{"compound": "gaseous MoO2(Me-amd)⁻", "system": "singlet, anion of: (N,N'-dimethylacetamidinato)dioxomolybdenum", "method": "ωB97X-D3(BJ)", "energy of zero-point vibrations [eV]": 3.744}
{"compound": "gaseous SbCl5", "system": "name: antimony pentachloride", "method": "binary-encounter-Bethe (BEB) theory on Hartree-Fock orbitals with an ωB97M-V threshold", "remark": "not checked against measurements", "peak electron-impact total ionization cross section (TICS) [Å²]": 18.1, "electron energy at the ionization cross section maximum [eV]": 71}
{"compound": "electron-impact ion-pair formation from gas-phase BF2Cl giving BFCl⁺ and F⁻", "method": "r2SCAN-D4//ωB97X-D3(BJ)", "remark": "not checked against measurements", "thermodynamic energy threshold E_thr at 0 K [eV]": 11.78}
{"compound": "amorphous InGaZnO4 of low density (4.75 g/cm³)", "system": "O atom (bonded to 4 Zn; 3.74 Å from the defect) at an O vacancy (charge +2; the missing O was bonded to 1 In and 3 Zn; nearest metals In at 2.0 Å, Zn at 2.0 Å, Zn at 2.3 Å, Zn at 3.1 Å and Zn at 3.2 Å)", "method": "r²SCAN", "remark": "not checked against measurements; a learned potential made the glass; without the cell's charged background, about 0.2 eV higher per unit of positive charge; with the core hole its sign may differ", "initial-state contribution to the O 1s binding energy shift from the average over O atoms in the defect-free film [eV]": -0.07, "defect-induced initial-state shift in the O 1s binding energy of the same atom [eV]": -0.09}
{"compound": "bare W(110)", "system": "reaction HfCp(NMe2)3 → C11H22HfN3* + H* (by C-H scission; HfCp(NMe2)3 = (cyclopentadienyl)tris(dimethylamido)hafnium) at a full inhibitor layer of butanoic acid (bound by nPrCOOH → C4H7O* + O* + ½ H2; 4.0 per nm²), 1.48 nm² cell, gas at 10 Pa", "method": "transition-state theory on r2SCAN+rVV10", "remark": "not checked against measurements; a product has no bond to the surface, and might desorb; with estimated vibrations", "decadic logarithm of the reverse reaction rate constant, k in s⁻¹, at 250 °C": 9.1}
{"compound": "gas-phase dissociative ionization e⁻ + AlH(NEt2) → AlH⁺ + NEt2 + 2 e⁻", "method": "r2SCAN-D4//ωB97X-D3(BJ)", "remark": "not checked against measurements", "thermodynamic energy threshold E_thr at 0 K [eV]": 10.58}
{"compound": "In2Sr4N", "space_group": "No. 141", "system": "r2SCAN structure", "method": "r²SCAN", "a-axis ρ₀λ figure of merit in the constant-mean-free-path approximation [×10⁻¹⁶ Ω m²]": 29.6, "ρλ along the c axis at constant λ [×10⁻¹⁶ Ω m²]": 168, "resistivity × mean free path (constant MFP, based on direction-averaged conductivity) [×10⁻¹⁶ Ω m²]": 40.8}
{"compound": "gaseous GeMe2Br", "system": "name: bromodimethylgermanium", "method": "ωB97X-D3(BJ)", "Ge–C distance (center to ligand) [Å]": 1.959, "d(Ge–Br) [Å]": 2.324, "Br–Ge–C angle [degrees]": 106, "angle C-Ge-C [degrees]": 112}
{"compound": "gas-phase reaction SiHMe(OEt)2 + HF → SiHF(OEt)2 + CH4", "method": "transition-state theory on ωB97M-V//PBE0-D3(BJ)", "remark": "not checked against measurements; the barrier from the reactants' complex may be much higher", "log10 of the reaction frequency per molecule (s⁻¹) in 100 Pa of co-reactant at 200 °C": -12.4, "log10 of the reaction frequency per molecule (s⁻¹) in 100 Pa of co-reactant at 300 °C": -9.9, "log10 of the reaction frequency per molecule (s⁻¹) in 100 Pa of co-reactant at 400 °C": -8.2}
{"compound": "the gas-phase reaction La(OSiMe3)3 → La(OSiMe3)2 + OSiMe3", "method": "ωB97M-V//PBE0-D3(BJ)", "remark": "not checked against measurements", "bond dissociation energy at 298 K (as an enthalpy) [kJ/mol]": 533.7, "reaction Gibbs energy, ΔrG, at T = 298 K and p = 1 bar [kJ/mol]": 476, "reaction Gibbs energy, ΔrG, at T = 500 K and p = 1 bar [kJ/mol]": 433, "reaction Gibbs energy, ΔrG, at T = 700 K and p = 1 bar [kJ/mol]": 390}
{"compound": "a-HfO2 slab with 6.7 surface OH per nm²", "system": "reaction RuCpEt(CO)2 → Ru(C5H5)(CO)2* + Et* (RuCpEt(CO)2 = dicarbonyl(cyclopentadienyl)(ethyl)ruthenium), 1.19 nm² cell", "method": "HSE06-D3(BJ)//r2SCAN+rVV10", "remark": "r2SCAN+rVV10 missed its lab check on barriers; a lower path may exist; a structure isn't fully relaxed; one patch of a glass that a learned potential made; the saddle may be that of another motion", "activation barrier relative to the adsorbed state [eV]": 2.73, "transition-state energy referenced to the reactants at infinite separation [eV]": 1.47}
{"compound": "a-TiO2 slab with 4.1 surface OH per nm²", "system": "reaction O-H* + HfCl4 → O-HfCl3* + HCl at a full inhibitor layer of pyridine (bound by pyridine + H* → C5H6N*; 1.4 per nm²), less one molecule per cell,, 1.46 nm² cell, gas at 10 Pa", "method": "transition-state theory on HSE06-D3(BJ)//r2SCAN+rVV10", "remark": "not checked against measurements; one patch of a glass that a learned potential made; with estimated vibrations", "Arrhenius activation energy at 250 °C, relative to the adsorbed state [eV]": 1.45, "log10 k_fwd (k_fwd in s⁻¹, adsorbed reactant) at 250 °C": -0.8, "decadic logarithm of the reverse reaction rate constant, k in s⁻¹, at 250 °C": 10.2, "Arrhenius activation energy for desorption of the gaseous product at 250 °C [eV]": 0.40, "log10 of the rate coefficient for desorption of the gaseous product in s⁻¹ at 250 °C": 11.9, "log10 of the reactive sticking probability at 250 °C": 0.0}
{"compound": "CuAu-type GaInAs2", "system": "vacancy–Si defect pair (Va_In–Si_Ga), an ordered alloy, in its lowest form at each charge", "method": "DD-r2SCAN", "remark": "not checked against measurements", "lowest principal value of the force dipole tensor at defect charge q = 0 (positive when it dilates the crystal) [eV]": -14.9, "median of the three elastic dipole tensor eigenvalues for the defect with charge 0 (positive when the crystal tends to expand) [eV]": -12.7, "largest principal value of the elastic dipole tensor in charge state 0 (positive for lattice expansion) [eV]": -5.4}
{"compound": "Σ75 (7-51)[11-2] symmetric tilt grain boundary in rock-salt MgO", "method": "r²SCAN", "remark": "not checked against measurements", "W_sep (work of separation) [J m⁻²]": 1.94}
{"compound": "gas-phase reaction W(NEt2)5 → WH(NEt2)4 + EtN=CHMe", "method": "transition-state theory on ωB97M-V//PBE0-D3(BJ)", "remark": "not checked against measurements", "common logarithm of the unimolecular rate coefficient in the high-pressure limit (s⁻¹), 200 °C": -4.0, "common logarithm of the unimolecular rate coefficient in the high-pressure limit (s⁻¹), 300 °C": -0.9, "common logarithm of the unimolecular rate coefficient in the high-pressure limit (s⁻¹), 400 °C": 1.2}
{"compound": "gas-phase ion-pair formation e⁻ + C4F10 → n-C4F9⁺ + F⁻ + e⁻", "system": "parent molecule: decafluorobutane", "method": "PBE0-D3(BJ)//ωB97X-D3(BJ)", "remark": "not checked against measurements", "thermodynamic energy threshold E_thr at 0 K [eV]": 10.88}